Calculated properties

| compound | symmetry | case | theory | remark | misfit volume per Bi solute atom with respect to the pure host [Å³] |
|---|---|---|---|---|---|
| GaAs | F-43m, #216 | ordered alloy with Bi substituting for 1 of 8 As atoms, neutral Ga8As7Bi cell of symmetry F-43m | r²SCAN | good to about 1 Å³ | 16.9 |